DFT results

Q: What does r2SCAN+rVV10 give for Sc5Zr2S8 (I4/mmm)?
A: The density is 3.97 g/cm³, the energy above competing phases is 81 meV/atom, the cohesive energy is 5.92 eV/atom and the states at Fermi level is 0.51 per eV per atom.

Task: estimate the r²SCAN result for Hf2TaC (C2221).
Answer: density 13.36 g/cm³, energy above competing phases 131 meV/atom, cohesive energy 7.53 eV/atom and states at Fermi level 0.34 per eV per atom

Task: estimate the r²SCAN result for Cu2RuO6 (P-1).
Answer: density 5.37 g/cm³, energy above competing phases 66 meV/atom, cohesive energy 4.16 eV/atom and states at Fermi level 0.08 per eV per atom

Task: estimate the r2SCAN+rVV10 result for orthorhombic CoMnSe3 (Pmn21).
Answer: density 6.02 g/cm³, energy above competing phases 117 meV/atom, cohesive energy 3.78 eV/atom and states at Fermi level 0.28 per eV per atom

Task: estimate the r2SCAN+rVV10 result for monoclinic TaNb2Te5 (C2/m).
Answer: density 7.85 g/cm³, energy above competing phases 22 meV/atom, cohesive energy 4.79 eV/atom and states at Fermi level 0.44 per eV per atom

Q: What does r2SCAN+rVV10 give for orthorhombic NiMnS2 (Pnnm)?
A: The density is 4.83 g/cm³, the energy above competing phases is 23 meV/atom and the cohesive energy is 4.41 eV/atom.

Q: What does r²SCAN give for tetragonal LaCr3Sn (P4/nmm)?
A: The density is 6.51 g/cm³, the energy above competing phases is 172 meV/atom, the cohesive energy is 3.73 eV/atom and the states at Fermi level is 0.31 per eV per atom.

Task: estimate the r2SCAN+rVV10 result for triclinic HfSnMoTe6 (P1).
Answer: density 7.07 g/cm³, energy above competing phases 53 meV/atom, cohesive energy 3.91 eV/atom and states at Fermi level 0.21 per eV per atom